DFT results

Crystal & Space group & Functional & Result \\
\hline
Mg2PH & R-3m & r2SCAN meta-GGA & main component Vzz of the EFG tensor at Mg -1.17 ×10²¹ V/m²; (Vxx − Vyy)/Vzz at the Mg site 0.00; magnitude of the Mg quadrupole coupling constant 5.63 MHz; highest NQR transition frequency for Mg 1.69 MHz; main component Vzz of the EFG tensor at P 0.25 ×10²¹ V/m²; (Vxx − Vyy)/Vzz at the P site 0.00 \\
NaSrYBr6 & #163 & r²SCAN+rVV10 & main component Vzz of the EFG tensor at Na 0.098 ×10²¹ V/m²; (Vxx − Vyy)/Vzz at the Na site 0.00; magnitude of the Na quadrupole coupling constant 0.248 MHz; highest NQR transition frequency for Na 0.124 MHz; main component Vzz of the EFG tensor at Sr 1.95 ×10²¹ V/m²; (Vxx − Vyy)/Vzz at the Sr site 0.00 \\
Tl2ZnPdF6 & #123 & r2SCAN meta-GGA & main component Vzz of the EFG tensor at Tl -0.45 ×10²¹ V/m²; (Vxx − Vyy)/Vzz at the Tl site 0.00; main component Vzz of the EFG tensor at Zn -3.55 ×10²¹ V/m²; (Vxx − Vyy)/Vzz at the Zn site 0.00; magnitude of the Zn quadrupole coupling constant 10.5 MHz; highest NQR transition frequency for Zn 3.14 MHz \\
Ca3Au2Bi & #164 & r2SCAN meta-GGA & main component Vzz of the EFG tensor at Bi 14.3 ×10²¹ V/m²; (Vxx − Vyy)/Vzz at the Bi site 0.00; magnitude of the Bi quadrupole coupling constant 146 MHz; highest NQR transition frequency for Bi 24.3 MHz \\